r2SCAN+rVV10, against HSE06's band edges gives interstitial hydrogen in Cs3GeTe3 (C2/c, no. 15) a donor ionization energy of 0.91 eV, an acceptor transition level relative to the valence band maximum of 1.44 eV and a deepest defect level measured from the nearest band edge of 0.91 eV. r2SCAN, against HSE06's band edges predicts that interstitial hydrogen in InWO4F (C2/c, no. 15) has a donor ionization energy of 1.76 eV, a deepest defect level measured from the nearest band edge of 1.76 eV and a formation energy of H_i⁺ at the VBM relative to H2 gas of -2.73 eV. r2SCAN+rVV10, against HSE06's band edges gives interstitial hydrogen in ordered BeGe0.5Si0.5As2 (C2, no. 5) a donor ionization energy of 0.80 eV, an acceptor transition level relative to the valence band maximum of 0.72 eV, a deepest defect level measured from the nearest band edge of 0.72 eV and a ΔE_form(H_i, q = +1) at the VBM of 1.44 eV. r2SCAN, against HSE06's band edges predicts that interstitial sodium in YBiAl2O6 (Pmn21, no. 31) has a donor ionization energy of 0.85 eV and a deepest defect level measured from the nearest band edge of 0.85 eV. r2SCAN, against HSE06's band edges predicts that interstitial hydrogen in BeGaAsTe (R3m, no. 160) has a donor ionization energy of 0.68 eV, an acceptor transition level relative to the valence band maximum of 0.99 eV, a deepest defect level measured from the nearest band edge of 0.68 eV and a formation energy of H_i⁺ at the VBM relative to H2 gas of 1.17 eV. r2SCAN+rVV10, against HSE06's band edges gives interstitial H in Zn2GeSiAs4 (I-4) a donor ionization energy of 0.76 eV, an acceptor transition level relative to the valence band maximum of 0.68 eV, a deepest defect level measured from the nearest band edge of 0.68 eV and a ΔE_form(H_i, q = +1) at the VBM of 1.28 eV. r2SCAN, against HSE06's band edges predicts that interstitial F in GaAlO3 (R-3) has a donor ionization energy of 3.57 eV, an acceptor transition level relative to the valence band maximum of 2.47 eV and a deepest defect level measured from the nearest band edge of 2.47 eV. r2SCAN, against HSE06's band edges gives a beryllium-on-aluminum substitution in Al3HS4 (C2, no. 5) a donor ionization energy of 2.07 eV. r2SCAN, against HSE06's band edges predicts that a tantalum-on-tin substitution in SnAs2O5 (Pbcn, no. 60) has a donor ionization energy of 0.70 eV, an acceptor transition level relative to the valence band maximum of 1.41 eV and a deepest defect level measured from the nearest band edge of 0.70 eV. r2SCAN, against HSE06's band edges gives Cd on In's site in K2TlIn3O6 (C2/m) a donor ionization energy of 2.05 eV, a dopant acceptor level above the VBM of 0.84 eV and a deepest defect level measured from the nearest band edge of 0.84 eV. r2SCAN, against HSE06's band edges predicts that interstitial hydrogen in ordered BeGeSb0.5As1.5 (C2, no. 5) has a donor ionization energy of 0.38 eV, an acceptor transition level relative to the valence band maximum of 0.55 eV, a deepest defect level measured from the nearest band edge of 0.38 eV and a ΔE_form(H_i, q = +1) at the VBM of 1.63 eV. r2SCAN, against HSE06's band edges gives interstitial Ru in pyrochlore Lu2Ge2O7 (Fd-3m) a donor ionization energy of 1.57 eV, an acceptor transition level relative to the valence band maximum of 4.30 eV and a deepest defect level measured from the nearest band edge of 1.67 eV.